Calculated properties

Task: estimate the PBE result for RhCuAl4 (Cmmm).
Answer: V/N 16.8 A^3/atom

Q: What does MACE-MPA-0 (machine-learned potential) give for K2NiF4-type K2MgF4?
A: The V/N is 15.7 A^3/atom.